Calculations on a (010) slab of AgBa2F2Hg2RbS2Se2 [C2/m, no. 12] with r2SCAN yield a surface energy of 0.26 J/m2.

Calculations on a (101) slab of Ir4Pt8Th [I4/mmm, no. 139] with r2SCAN yield a surface energy of 1.77 J/m2.

With r²SCAN+rVV10, we obtain for a (310) slab of MoO3Tl [Pm-3m, no. 221] (remark: perhaps lowered by a distortion) a surface energy of 0.85 J/m2.

Calculations on a (201) slab of As16BeCa7Mn16 [Cm, no. 8] with r2SCAN yield a surface energy of 0.60 J/m2.

With r2SCAN, we obtain for the (211) surface of HfZr2Si [P42/n] a surface energy of 2.05 J/m2.

With r2SCAN, we obtain for a (100) slab of Al2CaLi2MgN4 [P-1, no. 2] a surface energy of 1.01 J/m2.

In experiments on CaO (Fm-3m), the mean surface energy is 1.31 J/m² (298 K, surface enthalpy). With r2SCAN, we obtain for a (11-28) slab of CaO [P63/mmc, no. 194] a surface energy of 1.19 J/m2.

Calculations on the (100) surface of Ta35WN18 [P1] with r2SCAN yield a surface energy of 2.86 J/m2.

With r2SCAN, we obtain for a (102) slab of B2C2Sr [I4/mcm, no. 140] a surface energy of 1.21 J/m2.

Calculations on a (0001) slab of B4BiO12Sc3 [R-3, no. 148] with r2SCAN yield a surface energy of 0.83 J/m2.

Calculations on a (110) slab of BaIrO6SrTa [F-43m, no. 216] with r2SCAN yield a surface energy of 1.61 J/m2.

With r2SCAN, we obtain for a (10-14) slab of HfNSc3 [P-3m1, no. 164] a surface energy of 1.42 J/m2.

Calculations on a (001) slab of ordered Mg0.25Cd0.75Te [I-42m, no. 121] with r²SCAN+rVV10 yield a surface energy of 0.45 J/m2.

With r2SCAN, we obtain for the (130) surface of B5C6N5 [Cc] (remark: may be polar) a surface energy of 1.87 J/m2.

Calculations on the (110) surface of alpha-ZrSi [Pnma] with PBEsol yield a surface energy of 2.03 J/m2.

With r2SCAN, we obtain for the (10-13) surface of CaAs2O6 [P63/mcm] a surface energy of 0.92 J/m2.

Calculations on a (13-41) slab of LiMg4SbTe3 [R3m, no. 160] with r²SCAN+rVV10 (remark: may be polar) yield a surface energy of 0.58 J/m2.

With r2SCAN, we obtain for a (04-1) slab of Ga4Ni13OsZn6 [P1, no. 1] (spin polarization neglected) a surface energy of 1.70 J/m2.

Calculations on a (110) slab of AlGaIn2Sb4 [I-4, no. 82] with r2SCAN yield a surface energy of 0.52 J/m2.

Calculations on a (001) slab of BaCs2Si2SrTe6 [C2, no. 5] with r2SCAN yield a surface energy of 0.18 J/m2.

With r2SCAN, we obtain for a (01-12) slab of ordered Ge0.5Si0.5 [P-3m1, no. 164] a surface energy of 1.30 J/m2.

With r²SCAN+rVV10, we obtain for a (01-12) slab of CsNO3 [R3m, no. 160] (remark: may be polar) a surface energy of 0.30 J/m2.

Calculations on a (310) slab of BaBi12Ir4 [Im-3, no. 204] with r²SCAN+rVV10 yield a surface energy of 0.91 J/m2.

Calculations on a (310) slab of Bi3S4SbSe3Te [Cm, no. 8] with r²SCAN+rVV10 yield a surface energy of 0.43 J/m2.

With r2SCAN, we obtain for a (001) slab of Ca3Pd2RhSr3 [Pnma, no. 62] a surface energy of 0.57 J/m2.

With r2SCAN, we obtain for a (010) slab of O12Pb4TiZr3 [Pm, no. 6] a surface energy of 1.24 J/m2.

With r2SCAN, we obtain for a (111) slab of CrN3Ti2 [P4/nmm, no. 129] a surface energy of 1.73 J/m2.

Calculations on a (11-23) slab of As6Cu5RhSr6 [P-62m, no. 189] with r2SCAN yield a surface energy of 0.96 J/m2.

With r2SCAN, we obtain for the (31-1) surface of ScBO3 [C2/c] a surface energy of 0.83 J/m2.

Calculations on a (010) slab of H3NaO6Sn2 [Cm, no. 8] with r²SCAN+rVV10 yield a surface energy of 1.76 J/m2.

Calculations on the (102) surface of Cd3BeS4 [I-42m] with r2SCAN yield a surface energy of 0.48 J/m2.

With r²SCAN+rVV10, we obtain for a (100) slab of Se5Te [C2, no. 5] a surface energy of 0.19 J/m2.